Calculated properties

In₀.₅Ga₀.₅As (110) surface, bare before adsorption, with 16.5 × 10¹⁴ Cl atoms/cm² adsorbed, 1.46 nm² surface cell / r2SCAN+rVV10 (remark: a rebuilt layer, which a real surface needn't reach; from a provisional projection; the alloy is an ordered stand-in) / avg. ICOHP (In–As back bonds, intact), before modification, surface In binding 2 added Cl: -4.36 eV / mean ICOHP of remaining indium–arsenic back bonds after the modification at surface In attached to 2 added Cl: -4.04 eV